First-principles data

vdW-DF-cx predicts that InScO$_{3}$ in #156 (ε$_{biax}$ = -2.4% in the (11$\bar{2}$0) plane) (remark: doubtful) has a harmonic mean of the directional hole effective masses of 1.233 m_e.

DFT-r2SCAN predicts that B$_{4}$N$_{3}$P in #8 (applied [010]–[100] shear of +1.2%) has a harmonic mean of the directional hole effective masses of 0.343 m_e, a strain energy E$_{s}$ of 0.790 meV per atom and a σ$_{shear}$ of 2.866 GPa.

DFT-r2SCAN predicts that BaSrZrSnO6 in Pmmm (remark: doubtful) has a harmonic mean of the directional hole effective masses of 1.212 m_e.

MS2 predicts that Sr$_{2}$SnGeF$_{8}$ in #99 has a harmonic mean of the directional hole effective masses of 3.569 m_e.

DFT-PBE predicts that Cd$_{5}$Mg$_{5}$S$_{2}$Se$_{8}$ in #8 has a harmonic mean of the directional hole effective masses of 0.415 m_e.

PBE+D3 predicts that ordered CdS$_{0.8}$Se$_{0.2}$ in #160 has a harmonic mean of the directional hole effective masses of 0.322 m_e.

DFT-PBE gives ordered Ge$_{0.25}$Si$_{0.75}$ in #156 ((0001) in-plane biaxial strain of +2.4%, no out-of-plane cell relaxation) a harmonic mean of the directional hole effective masses of 0.165 m_e, a strain energy E$_{s}$ of 15.44 meV per atom and a mean in-plane normal stress in the tension-positive convention of 4.604 GPa.

DFT-PBEsol gives theta-Al$_{2}$O$_{3}$ in #12 (at 7.5 GPa) a harmonic mean of the directional hole effective masses of 3.614 m_e.

r²SCAN+D3(BJ) gives CdMgSn2O6 in R3 (-2.4% biaxial strain in the (11-20) plane) a harmonic mean of the directional hole effective masses of 2.123 m_e.

PW91 predicts that Na3CuCl4 in P-43m (remark: doubtful) has a harmonic mean of the directional hole effective masses of 8.486 m_e.

r²SCAN+rVV10 gives As3N5 in Imm2 (-2.4% biaxial strain in the (100) plane) a harmonic mean of the directional hole effective masses of 1.333 m_e, a strain energy E$_{s}$ of 9.302 meV per atom and a mean in-plane normal stress in the tension-positive convention of -5.464 GPa.

DFT-PBE gives ScInGe$_{2}$Al$_{2}$O$_{8}$ in #6 (at 3 GPa) (remark: doubtful) a harmonic mean of the directional hole effective masses of 3.187 m_e.

LAK gives GaAlAsP in #8 (uniaxial [100] strain of -1.5%) a harmonic mean of the directional hole effective masses of 0.286 m_e.

DFT (LDA) predicts that Cu2Cd3Sn3O8 in C2 has a harmonic mean of the directional hole effective masses of 1.113 m_e.

DFT-PBE gives ordered Ge$_{0.25}$Si$_{0.75}$O$_{2}$ in #5 (ε$_{biax}$ = -0.5% in the (001) plane) a harmonic mean of the directional hole effective masses of 2.401 m_e, a strain energy E$_{s}$ of 0.315 meV per atom and a mean in-plane normal stress in the tension-positive convention of -0.270 GPa.

AM05 predicts that ScInAlN3 in Imm2 has a harmonic mean of the directional hole effective masses of 0.502 m_e.

DFT-PBE gives InAl5Sb6 in P31m (+1.2% biaxial strain in the (10-10) plane) a harmonic mean of the directional hole effective masses of 0.140 m_e, a strain energy E$_{s}$ of 2.719 meV per atom and a mean in-plane normal stress in the tension-positive convention of 1.159 GPa.

DFT-r2SCAN gives Ge3Si7 in Imm2 (+3% biaxial strain in the (001) plane) (remark: doubtful: the gap is so narrow that the bands may be inverted) a harmonic mean of the directional hole effective masses of 0.163 m_e.

r²SCAN+rVV10 gives SI in #41 (constrained to the SBr lattice) a harmonic mean of the directional hole effective masses of 0.553 m_e.

rev-vdW-DF2 predicts that MgSn$_{2}$GeO$_{4}$ in #8 (at 2 GPa) (remark: doubtful) has a harmonic mean of the directional hole effective masses of 2.242 m_e.

DFT-PBE gives cotunnite (PbCl2) in Pnma a harmonic mean of the directional hole effective masses of 2.421 m_e.

SCAN gives Cd$_{3}$AlGaSnO$_{8}$ in #8 (ε$_{biax}$ = +2% in the (010) plane) (remark: doubtful) a harmonic mean of the directional hole effective masses of 2.456 m_e.

DFT-PBE gives La$_{2}$Y$_{2}$Sc$_{2}$O$_{9}$ in #156 (remark: doubtful) a harmonic mean of the directional hole effective masses of 5.276 m_e.

DFT-r2SCAN predicts that CsLiZnF$_{4}$ in #123 (at 8 GPa) has a harmonic mean of the directional hole effective masses of 1.387 m_e.

DFT-PBEsol predicts that rhombohedral RbGeI3 in R3m (+3% biaxial strain in the (10-10) plane, other dimensions held) (remark: doubtful: the k-mesh, or the interpolation on it, may be too coarse) has a harmonic mean of the directional hole effective masses of 0.092 m_e and a strain energy E$_{s}$ of 6.221 meV per atom.

WC predicts that ordered Sc$_{0.25}$Al$_{0.75}$N in #215 (constrained to the GaAl$_{3}$N$_{4}$ lattice) has a harmonic mean of the directional hole effective masses of 1.824 m_e.

DFT (LDA) predicts that Al$_{3}$As$_{2}$Sb in #44 (applied [100]–[001] shear of +3.38%) has a harmonic mean of the directional hole effective masses of 0.195 m_e.

DFT-PBE gives ordered Mg$_{0.5}$Zn$_{0.5}$O in #156 (ε$_{biax}$ = -0.8% in the (0001) plane) a harmonic mean of the directional hole effective masses of 0.894 m_e, a strain energy E$_{s}$ of 0.986 meV per atom and a mean in-plane normal stress in the tension-positive convention of -1.654 GPa.

LAK predicts that GeSi5C6 in P31m has a harmonic mean of the directional hole effective masses of 0.625 m_e.

DFT-PBEsol gives GaAlB2N4 in Amm2 a harmonic mean of the directional hole effective masses of 0.618 m_e, an isotropic shear modulus μ (Hill approximation) of 179.3 GPa, a polycrystalline Young's modulus (Hill) of 439.4 GPa, a Poisson's ratio from the Hill-averaged bulk and shear moduli of 0.225 and an empirical-model Hv of 27.07 GPa.

DFT-PBE gives an atomically thin sheet of ordered GeS$_{1.5}$Se$_{0.5}$ (constrained to the Sn$_{2}$S$_{3}$Se lattice) (remark: doubtful) a harmonic mean of the directional hole effective masses of 0.568 m_e.

DFT-PBEsol gives InGa$_{2}$AlO$_{6}$ in #146 (uniaxial [1$\bar{1}$00] strain of -0.5%) (remark: doubtful) a harmonic mean of the directional hole effective masses of 1.668 m_e.